{"compound": "AlN(10-10) passivated with one OH group on every outermost Al and one H atom on every outermost N", "system": "band of the C-H stretch of CH3 bonded to N (the highest in wavenumber of 3 such; one mode per cell) at the reacting site after the step O-H* + Hf(NMe2)4 → O-Hf(NMe2)3* + HNMe2, simulation cell of 0.9 nm²", "method": "GGA-PBEsol", "remark": "not checked against measurements; the product may have lower forms; rough, from few k-points", "I_IR per cell (in-plane, x + y) [km/mol]": 42}
{"compound": "SiO2(101) (α-cristobalite, 4.9 single silanols/nm²)", "system": "band of the Si-O stretch of OH bonded to Si (3 modes per cell) at the reacting site after the step O-HfCl3* + N2H4 → O-HfCl2(NHNH2)* + HCl (earlier: HfCl4 binds at O-H and loses Cl as HCl), simulation cell of 1.6 nm²", "method": "GGA-PBEsol", "remark": "not checked against measurements; another conformer than in r2SCAN+rVV10; the product may have lower forms; rough, from few k-points", "I_IR per cell (in-plane, x + y) [km/mol]": 320}
{"compound": "hydroxylated (-111) face of monoclinic-phase HfO2 with singly coordinated OH at 2.3 nm⁻² and bridging OH at 2.3 nm⁻²", "system": "band of the antisymmetric Hf-O stretch of O bonded to three Hf and Mo (mixed with the Hf-O stretch of O bonded to Hf and Mo; Mo-O stretch of O bonded to three Hf and Mo; one mode per cell) at the reacting site before the step O-MoO2Cl* + H2O → O-MoO2(OH)* + HCl (earlier: MoO2Cl2 binds at O-H and loses Cl as HCl), simulation cell of 1.3 nm²", "method": "GGA-PBEsol", "remark": "not checked against measurements; less sure, as it couples to atoms that were held", "infrared intensity I_⊥ (per cell, field perpendicular to the surface plane) [km/mol]": 0.0}
{"compound": "silicon (001) (clean, 2x1 reconstruction)", "system": "band of the rock of BH2 bonded to Ge (one mode per cell) at the reacting site after the step BH3(g) → BH2* + H* (at neighbouring atoms of two dimers in one row (bare Si and bare Ge)), simulation cell of 2.4 nm²", "method": "r2SCAN+rVV10", "remark": "not checked against measurements; the product may have lower forms", "infrared intensity I_⊥ (per cell, field perpendicular to the surface plane) [km/mol]": 0.1}
{"compound": "bare Ru(0001)", "system": "band of the torsion of CH3 bonded to N (the lower in wavenumber of 2 such; 2 modes per cell) at the reacting site after the step Ta(NMe2)5 → Ta(NMe2)4* + NMe2*, 1.0 nm² cell", "method": "rev-vdW-DF2", "remark": "not checked against measurements; the product may have lower forms", "infrared intensity I_⊥ (per cell, field perpendicular to the surface plane) [km/mol]": 0.7}
{"compound": "amorphous InGaZnO4 with a surface OH density of 6.9 nm⁻²", "system": "band of the antisymmetric C-H stretch of CH3 bonded to C (4 modes per cell) at the reacting site after the step O-AlMe(OiPr)* + H2O → O-Al(OH)(OiPr)* + CH4 (earlier: AlMe2(OiPr) monomer binds at O-H and loses Me as CH4), simulation cell of 1.2 nm²", "method": "GGA-PBEsol", "remark": "not checked against measurements; one small patch, and a learned potential made the glass; the product may have lower forms", "infrared intensity I_⊥ (per cell, field perpendicular to the surface plane) [km/mol]": 8.7}
{"compound": "β-phase Si3N4 (0001) surface with areal densities of 6.0 NH2/nm² and 6.0 NH/nm²", "system": "band of the skeletal bend at Mo bonded to four N (mixed with the skeletal bend at N bonded to two C and Mo; 2 modes per cell) at the reacting site after the step N-H* + Mo(NtBu)2(NMe2)2 → N-Mo(NtBu)2(NMe2)* + HNMe2, simulation cell of 1.5 nm²", "method": "GGA-PBEsol", "remark": "not checked against measurements; the product may have lower forms; less sure, as it couples to atoms that were held", "infrared intensity I_⊥ (per cell, field perpendicular to the surface plane) [km/mol]": 2.4}